Calculated properties

Q: What does binary-encounter-Bethe (BEB) theory on G0W0 levels//ωB97X-D3(BJ) give for gaseous BCl2(PH3) (name: dichloro(phosphine)boron) (remark: this method missed its lab check)?
A: The maximum total electron-impact ionization cross section is 14.4 Å².

Task: estimate the binary-encounter-Bethe (BEB) theory on Hartree-Fock orbitals with an ωB97M-V threshold result for gaseous TeF5 (name: tellurium pentafluoride) (remark: this method missed its lab check).
Answer: maximum total electron-impact ionization cross section 7.56 Å²

Q: What does binary-encounter-Bethe (BEB) theory on G0W0 levels//ωB97X-D3(BJ) give for gaseous WF5(NH2) (name: amidopentafluorotungsten) (remark: not checked against measurements)?
A: The maximum total electron-impact ionization cross section is 12.4 Å² and the electron energy at the peak of the ionisation cross section is 109 eV.

Q: What does binary-encounter-Bethe (BEB) theory on G0W0 levels//ωB97X-D3(BJ) give for gaseous Ru(O2CH) (name: (formato)ruthenium) (remark: not checked against measurements)?
A: The maximum total electron-impact ionization cross section is 12.6 Å² and the electron energy at the peak of the ionisation cross section is 81 eV.

Q: What does binary-encounter-Bethe (BEB) theory on G0W0 levels//ωB97X-D3(BJ) give for gaseous WS2 (name: tungsten disulfide) (remark: not checked against measurements; a ground state's spin is unsure)?
A: The maximum total electron-impact ionization cross section is 14.1 Å² and the electron energy at the peak of the ionisation cross section is 58 eV.

Q: What does binary-encounter-Bethe (BEB) theory on G0W0 levels//ωB97X-D3(BJ) give for gaseous MoHF2 (name: difluorohydridomolybdenum) (remark: not checked against measurements)?
A: The maximum total electron-impact ionization cross section is 7.86 Å² and the electron energy at the peak of the ionisation cross section is 92 eV.

Q: What does binary-encounter-Bethe (BEB) theory on G0W0 levels//ωB97X-D3(BJ) give for gaseous VOBr2 (name: dibromooxovanadium) (remark: not checked against measurements)?
A: The maximum total electron-impact ionization cross section is 12.8 Å² and the electron energy at the peak of the ionisation cross section is 71 eV.

Task: estimate the binary-encounter-Bethe (BEB) theory on G0W0 levels//ωB97X-D3(BJ) result for gaseous HfF2(NH2) (name: amidodifluorohafnium) (remark: not checked against measurements).
Answer: maximum total electron-impact ionization cross section 9.61 Å² and electron energy at the peak of the ionisation cross section 88 eV